Calculations on the I_C defect in 4H-SiC [#186] (4H polytype, hexagonal (h) C site, charge +3, no free-carrier scattering, 1e20 defects/cm³) with r2SCAN + T-matrix and Boltzmann transport (remark: this method missed its lab check on dopants that give free carriers; the defect's scattering is probably a little low) yield a mean inverse phonon lifetime at 2 THz from defect-induced force-constant changes alone of 0.12 ns⁻¹, a mean inverse phonon lifetime at 3 THz from defect-induced force-constant changes alone of 0.65 ns⁻¹, a mean inverse phonon lifetime at 4 THz from defect-induced force-constant changes alone of 2.3 ns⁻¹, a mean inverse phonon lifetime at 6 THz from defect-induced force-constant changes alone of 23 ns⁻¹, a mean inverse phonon lifetime at 8 THz from defect-induced force-constant changes alone of 190 ns⁻¹ and a mean inverse phonon lifetime at 12 THz from defect-induced force-constant changes alone of 100 ns⁻¹. Calculations on vanadium substituting for Al in wurtzite AlN [#186] (neutral, 2 unpaired electrons, 1e20 defects/cm³) with HSE06 (partly with r2SCAN force constants) + T-matrix and Boltzmann transport (remark: the same calculation in r2SCAN missed its lab check; leaves out scattering by the defect's spin or reorientation) yield a mean inverse phonon lifetime at 2 THz from defect-induced force-constant changes alone of 0.19 ns⁻¹, a mean inverse phonon lifetime at 3 THz from defect-induced force-constant changes alone of 1.0 ns⁻¹, a mean inverse phonon lifetime at 4 THz from defect-induced force-constant changes alone of 4.0 ns⁻¹, a mean inverse phonon lifetime at 6 THz from defect-induced force-constant changes alone of 64 ns⁻¹, a mean inverse phonon lifetime at 8 THz from defect-induced force-constant changes alone of 42 ns⁻¹ and a mean inverse phonon lifetime at 12 THz from defect-induced force-constant changes alone of 14 ns⁻¹.